DFT results

Cd2Zn2SeTe3 (P-4m2, no. 115), Mg substitutional on Cd (MgCd), on 1 of 8 sublattice sites by r2SCAN meta-GGA -> calculated largest energy gap near the Fermi level 1.351 eV, calculated highest occupied to lowest unoccupied eigenvalue gap 1.351 eV
BaAuGa2, thin (11-20)-oriented layer, ca. 9 Å thick, in the ordered crystal's own setting by GGA-PBEsol -> lattice parameter a 6.478 angstrom, lattice parameter b 7.605 angstrom, avg. NN distance r_NN 2.789 angstrom, vertical distance between the top and bottom atoms 7.061 angstrom
In5AlAsP3Sb2 (Pm, no. 6) by r2SCAN meta-GGA -> atomic volume 28.2 Å^3/atom
SrPtIn (P-62m, no. 189) by GGA-PBEsol -> ΔH_f -0.74 eV/atom
ordered HfSe1.4Te0.6 (P3m1, no. 156), neutral Te monovacancy (VTe) (site 3 of 3), 45-atom supercell, elemental reference states by rVV10 -> ΔE_f 2.57 eV
NbMo4SSe9 (Cm, no. 8), 2D sheet, 1 ML by DFT-LDA (remark: doubtful) -> electron work function 5.71 eV
Fe2Pt4Pd3 (C2/m, no. 12) by EAM (force field) -> Hill shear modulus 68.94 GPa, E_Hill 190.0 GPa, isotropic Poisson ratio (VRH) 0.378, speed of sound (longitudinal, polycrystalline) 4.677 km/s, polycrystalline transverse sound velocity 2.072 km/s, Debye temperature from elastic constants 289.4 K
CoSi4 (I4/mmm, no. 139) by PBEsol+DMFT -> maximum PM-phase persistent d-shell moment 0.037 μ_B, max. d-shell μ_inst 1.279 μ_B